formula	case	theory	remark	atomic charge of Zr from Bader analysis [e]	combined Bader charge of the ligands [e]	distance the Zr atom is displaced outwards [Å]	minimum Zr-surface bond length [Å]	no. of Zr-surface bonds left
F-covered monoclinic ZrO2(-111), 18.0 F atoms/nm²	top Zr atom (originally bonded to already come out onto the surface, 6.4 Å from its site, and has 6 F) carrying 4 NMe2 (the surface has 4 F fewer), surface: rebuilt, cell area: 1.33 nm²	r2SCAN+rVV10	a state may be metastable; includes a rearrangement of the surface; the surface has many rebuilt forms, and lower ones may exist; the surface is metastable, as it has a lower form	2.45	-1.98	-0.34	2.24	2